{"compound": "Cs2H2S3O11", "space_group": "No. 5", "method": "r2SCAN+rVV10", "atomic volume [Å3/atom]": 16.4}